First-principles data

tetragonal Sc2GeP in I4_1/amd / r2SCAN / mass per unit volume: 4.04 g/cm3 / energy relative to the most stable decomposition products: 163 meV per atom / cohesive energy of the solid: 4.96 eV atom⁻¹ / Fermi-level density of states: 0.55 per eV per atom
double perovskite Sr2NiMoO6 in I4/m / r2SCAN+U / mass per unit volume: 5.80 g/cm3 / energy relative to the most stable decomposition products: -21 meV per atom
spinel ZnFe2O4 / r2SCAN+U / mass per unit volume: 5.31 g/cm3 / energy relative to the most stable decomposition products: 0 meV per atom; vs lab value: density = 5.35 g/cm³ (spinel)
defect chalcopyrite ZnGa2Se4 / r2SCAN / mass per unit volume: 5.10 g/cm3 / energy relative to the most stable decomposition products: -27 meV per atom / cohesive energy of the solid: 3.23 eV atom⁻¹; vs lab value: density = 5.21 g/cm³ (defect chalcopyrite, structure type marked uncertain)
α-Y2Si2O7 in P-1 / r2SCAN / mass per unit volume: 4.38 g/cm3 / energy relative to the most stable decomposition products: 29 meV per atom / cohesive energy of the solid: 6.88 eV atom⁻¹; vs lab value: density = 4.18 g/cm³ (α, theoretical (X-ray) density)
orthorhombic Pr3Ni4Ge4 in Immm / r2SCAN / mass per unit volume: 7.61 g/cm3 / energy relative to the most stable decomposition products: -2 meV per atom / Fermi-level density of states: 0.71 per eV per atom
cubic Mg2Ge3O8 in P4_332 / r2SCAN+rVV10 / mass per unit volume: 4.70 g/cm3 / energy relative to the most stable decomposition products: 53 meV per atom / cohesive energy of the solid: 5.21 eV atom⁻¹
ScHf2N3 in P-3m1 / r2SCAN+rVV10 / mass per unit volume: 10.75 g/cm3 / energy relative to the most stable decomposition products: 11 meV per atom / cohesive energy of the solid: 7.45 eV atom⁻¹ / Fermi-level density of states: 0.24 per eV per atom
tetragonal Cu2InBS4 in I-4 / r2SCAN / mass per unit volume: 4.53 g/cm3 / energy relative to the most stable decomposition products: 27 meV per atom / cohesive energy of the solid: 4.04 eV atom⁻¹
tetragonal CaCuN in P4/mmm / r2SCAN+rVV10 / mass per unit volume: 4.30 g/cm3 / energy relative to the most stable decomposition products: 90 meV per atom / cohesive energy of the solid: 4.31 eV atom⁻¹
rhombohedral CaZrN2 in R-3m / r2SCAN / mass per unit volume: 4.98 g/cm3 / energy relative to the most stable decomposition products: -158 meV per atom / cohesive energy of the solid: 6.10 eV atom⁻¹
monoclinic Ca2Ga2GeO7 in P2_1 / r2SCAN / mass per unit volume: 4.16 g/cm3 / energy relative to the most stable decomposition products: 23 meV per atom / cohesive energy of the solid: 5.29 eV atom⁻¹
rhombohedral Sn5Te6 in R-3m / optB86b-vdW / mass per unit volume: 6.41 g/cm3 / energy relative to the most stable decomposition products: 14 meV per atom / Fermi-level density of states: 0.57 per eV per atom
cubic Sc3ZrN3 in I-43m / r2SCAN / mass per unit volume: 4.76 g/cm3 / energy relative to the most stable decomposition products: 51 meV per atom / cohesive energy of the solid: 6.42 eV atom⁻¹ / Fermi-level density of states: 0.35 per eV per atom
tetragonal Cu2MgSnTe4 in I-4 / r2SCAN+rVV10 / mass per unit volume: 5.50 g/cm3 / energy relative to the most stable decomposition products: 30 meV per atom / cohesive energy of the solid: 3.30 eV atom⁻¹
La3ZnN in Pnma / r2SCAN+rVV10 / mass per unit volume: 6.46 g/cm3 / energy relative to the most stable decomposition products: -34 meV per atom / cohesive energy of the solid: 4.65 eV atom⁻¹ / Fermi-level density of states: 0.39 per eV per atom
monoclinic CrPS3 in C2/m / r2SCAN+rVV10 / mass per unit volume: 3.11 g/cm3 / energy relative to the most stable decomposition products: 70 meV per atom / cohesive energy of the solid: 3.90 eV atom⁻¹
orthorhombic TmCoO3 in Pnma / r2SCAN+U / mass per unit volume: 9.22 g/cm3 / energy relative to the most stable decomposition products: 1 meV per atom
Ba4LaO5 in I4 / r2SCAN / mass per unit volume: 6.29 g/cm3 / energy relative to the most stable decomposition products: 30 meV per atom / cohesive energy of the solid: 5.45 eV atom⁻¹ / Fermi-level density of states: 0.21 per eV per atom
triclinic BaNb4O10 in P1 / r2SCAN / mass per unit volume: 5.47 g/cm3 / energy relative to the most stable decomposition products: 73 meV per atom / cohesive energy of the solid: 6.64 eV atom⁻¹
Ta8B11 in Imm2 / r2SCAN / mass per unit volume: 13.21 g/cm3 / energy relative to the most stable decomposition products: 18 meV per atom / cohesive energy of the solid: 7.74 eV atom⁻¹ / Fermi-level density of states: 0.23 per eV per atom
orthorhombic Nd3NSe3 in Pnma / HSE06 / mass per unit volume: 6.35 g/cm3 / energy relative to the most stable decomposition products: -6 meV per atom
monoclinic Sc8O3N2 in C2/m, spin-paired calculation / r2SCAN / mass per unit volume: 3.93 g/cm3 / cohesive energy of the solid: 5.91 eV atom⁻¹ / Fermi-level density of states: 0.628 per eV per atom
orthorhombic RaCu(PO4)F in P2_12_12_1 / r2SCAN+U / mass per unit volume: 6.16 g/cm3 / energy relative to the most stable decomposition products: -31 meV per atom
trigonal NdPdCl in P-3m1 / r2SCAN+rVV10 / mass per unit volume: 6.08 g/cm3 / energy relative to the most stable decomposition products: 119 meV per atom
orthorhombic CsErSiS4 in P2_12_12_1 / HSEsol / mass per unit volume: 4.18 g/cm3 / energy relative to the most stable decomposition products: -43 meV per atom; vs lab value: CsErSiS4 (phase not stated): density = 4.085 g/cm³ (X-ray density, orthorhombic)
orthorhombic TiMoAs2 in Pmc2_1 / r2SCAN / mass per unit volume: 7.30 g/cm3 / energy relative to the most stable decomposition products: 25 meV per atom / cohesive energy of the solid: 4.67 eV atom⁻¹ / Fermi-level density of states: 0.36 per eV per atom
orthorhombic Ca2BiMnO6 in Cmc2_1 / r2SCAN / mass per unit volume: 5.04 g/cm3 / energy relative to the most stable decomposition products: -2 meV per atom / cohesive energy of the solid: 5.00 eV atom⁻¹
monoclinic Sn6Te5 in C2/m / r2SCAN+rVV10 / mass per unit volume: 6.57 g/cm3 / energy relative to the most stable decomposition products: 139 meV per atom / cohesive energy of the solid: 3.15 eV atom⁻¹ / Fermi-level density of states: 0.37 per eV per atom
hexagonal Zr3Cu4Ge2 in P-62m / r2SCAN / mass per unit volume: 7.85 g/cm3 / energy relative to the most stable decomposition products: -16 meV per atom / cohesive energy of the solid: 5.02 eV atom⁻¹ / Fermi-level density of states: 0.36 per eV per atom
triclinic Mg2VWO6 in P1 / r2SCAN+U / mass per unit volume: 5.99 g/cm3 / energy relative to the most stable decomposition products: 63 meV per atom
monoclinic Zn2NiTa2O8 in C2/c / r2SCAN+U / mass per unit volume: 7.83 g/cm3 / energy relative to the most stable decomposition products: 9 meV per atom